| Crystal | Symmetry | Functional | Volume [Å³/atom] |
|---|---|---|---|
| S2 Se2 Te3 Zn7 | C2/m | DFT-PBEsol | 19.7 |
| Cu2CdSiS2Te2 | C2 | MACE-MPA-0 (machine-learned potential) | 24.1 |